Computed values

bare AlN(10-10), recoil ejection of Al from the surface, kick along the outward normal to the Al atom, which has 3 Al-N bonds to the surface and lies 0.21 Å below the highest atom, 0.93 nm² cell at 0 K
functional: r2SCAN
mean length of its Al-N bonds to the surface (before the kick): 1.81 Å
atoms-in-molecules (AIM) charge on the kicked Al before the impulse: 2.32 e
average net atomic charge (Bader) per N atom bonded to it before the recoil is applied: -2.37 e